Simulation summary

Q: What does transition-state theory on r²SCAN+rVV10 give for tricarbonyl(2,3-dimethylbutadiene)ruthenium adsorbed on a full inhibitor layer of bis(dimethylamino)dimethylsilane (bound by SiMe2(NMe2)2 + H* → SiC4H12N* + C2H7N; 2.1 per nm²) on amorphous SiO$_2$ surface with an OH density of 4.1 nm⁻² (1.45 nm² surface unit cell, gas-phase pressure of 10 Pa) (remark: not checked against measurements; one patch of a glass that a learned potential made; the slab has a lower form; with estimated vibrations)?
A: The log10 of the equilibrium fractional coverage of the molecular (non-dissociated) precursor state at 250 °C, ignoring its reactions is -8.3.